First-principles data

When hexagonal Nb₃PS₃ [P6₃/m] is calculated with HSE, the calculated band gap is 0.00 eV.